DFT results

PBE0-D3(BJ) gives the gas-phase reaction SiCl3(StBu) → SiCl3 + StBu a Si-S distance to the leaving ligand in the reactant of 2.092 Å, a total Wiberg-Mayer bond order to the leaving ligand of 1.01, a relaxed force constant of the bond that breaks of 267 N/m, a Bader charge on the leaving ligand in the reactant of -0.62 e and an electronic dissociation energy to unrelaxed fragments of 366 kJ/mol.